First-principles data

Formula, Space group, System, Theory, Remark, Result
hexagonal TaSi₂, P6₂22, "random vacancies on the Ta sublattice, 3.2 per 100 lattice sites, or 10% of the Ta sites, atoms at rest, averaged over directions", PBEsol + Kubo-Greenwood, not checked against measurements, residual resistivity 144 μΩ cm; residual resistivity per defect concentration 45 μΩ cm per % of sites
amorphous W36Si24N40, -, "melt-quenched, atoms at rest", r²SCAN + Kubo-Greenwood on PBEsol geometries, "this method missed its lab check on glasses; the true value may be far higher, owing to localization; such Si-rich glasses come out far too low; a learned potential made the glass", residual resistivity 461 μΩ cm